Computed values

SOGGA11-X gives trigonal Cd₆S₂SeTe₃ (space group No. 156) (uniaxially strained by +2% along [0001]) a calculated bandgap of 2.4 eV. rMS-RPBEl predicts that Zr2IrRu3 (space group R-3m) (+1.5% biaxial strain in the (0001) plane) has a volume of 17 Å³ per atom. SevenNet-l3i5 (machine-learned potential) predicts that orthorhombic Pd₃In₂ (space group No. 70) (remark: without LO-TO splitting) has a maximum zone-center phonon frequency (no LO-TO splitting) of 211 cm-1. LDA gives trigonal V₆TeSe (space group No. 143) (12 GPa) a DOS within ~0.4 eV of E_F of 0.600 states/eV per atom.